Computed values

At the r2SCAN+U level, a random alloy of GdTi0.5Ga0.5O3 (Pnma) shows a mixing energy of 4.7 meV/atom, an interaction parameter of 0.095 eV per shared site, a net spin moment of 1.30 μB/atom, a density of 7.59 g/cm³ and a volume above Vegard's law of 0.2 %.

According to DFT-r2SCAN, Ti3CrC2As2(0001) surface (#156) (terminated by As over Ti and, on the other side, terminated by Cr over C) has a mean surface energy of 1.71 J/m² and a mean tensile surface stress averaged over directions of 2.2 N/m.